When Ga2Lu in P6/mmm, No. 191 is calculated with PBEsol, the volume is 18.4 Å³ per atom.
We ran LDA on GaHf4Se8 in F-43m, No. 216 (on the lattice of Hf4GaS8) and found that its density of states within about 0.4 eV of the Fermi level is 0.372 states/eV per atom.
When GaY2MgO in P4/mmm, No. 123 is calculated with PBEsol, the volume is 18.6 Å³ per atom.
We ran PBEsol on Al2CoSO8 in Cmmm, No. 65 (-1.6% biaxial strain in the (001) plane) (remark: doubtful: two programs disagree under PBEsol) and found that its energy relative to the unstrained cell is 6.322 meV/atom.
When Zr3GeP in Cmcm, No. 63 is calculated with HSE06, the density of states within about 0.4 eV of the Fermi level is 0.471 states/eV per atom.
When Zn2SrK2Se3S in P1, No. 1 (P1 order with 41% unlike pairs) is calculated with PBEsol (remark: doubtful: it relaxed to a cell whose proportions differ from the given one's by over 8%), the volume is 26.9 Å³ per atom.
When L21 Zn2AgAu is calculated with PBEsol+SOC, the elastic constant C44 is 64.26 GPa and the Poisson's ratio (Hill average) is 0.406.
We ran B3PW91 on CTe2 in P4_2/mnm, No. 136 (at 1 GPa) and found that its calculated smallest direct gap is 2.537 eV.